Calculated properties

## tetragonal AgGa2PTe2 in I-4m2
GGA-PBEsol results
VRH shear modulus G: 21.30 GPa
modulus of elasticity (Hill average): 56.92 GPa
C11: 90.77 GPa
C12: 32.39 GPa
C13: 47.20 GPa
C33: 85.93 GPa

## rhombohedral MgSc2O in R3m
SevenNet-l3i5 (machine-learned potential) results
bulk modulus B: 111 GPa